Calculated properties

Q: What does r²SCAN+rVV10 give for a shorted capacitor of tetragonal (P4mm) BaTiO3 (001) on SrO-ended SrRuO3(001) and under TiN(001) (17 cation planes thick, ending in TiO2, cubic perovskite SrRuO3 and rock-salt TiN strained to fit the film, abrupt single-domain model, polarized away from the top interface, reached by spontaneous reversal from the opposite polarity, planes counted from the interface that the polarization points away from) (remark: not checked against measurements; the top electrode is strained by up to 6.1%)?
A: The DOS at the Fermi level in cation layer 7 is 0.0053 per eV per cation, the DOS at the Fermi level in cation layer 8 is 6.1e-05 per eV per cation, the DOS at the Fermi level in cation layer 9 is 0.0035 per eV per cation, the DOS at the Fermi level in cation layer 10 is 4.1e-05 per eV per cation, the DOS at the Fermi level in cation layer 11 is 0.0025 per eV per cation and the DOS at the Fermi level in cation layer 12 is 3.1e-05 per eV per cation.

Q: What does r²SCAN+rVV10 give for a (110) rs-MgO/rs-ZnO SL (3 and 1 cation planes in turn, stress-free, space group Pmmm, pseudocubic axes a ≤ b) (remark: this method missed its lab check)?
A: The frequency of the a-polarised soft phonon is 157 cm⁻¹, the soft-mode frequency along the b axis is 157 cm⁻¹, the ω_soft (E ∥ c) is 210 cm⁻¹, the soft-mode fraction of the ionic dielectric constant along a is 0.12, the fractional soft-mode contribution to ε_ion along b is 0.12 and the soft-mode share of the c-axis lattice permittivity is 0.11.